## a-InGaZnO₄ (low density, 4.75 g/cc), mean spectrum of 8 random O atoms, quenched sample no. 1, free of defects, convolved with a 1 eV broadening function, energies calibrated on the observed peak of ZnO
r2SCAN with half a core hole results
remark: not checked against measurements; a learned potential made the glass
peak cross-section of the O K-edge absorption (the only peak): 0.97 Mb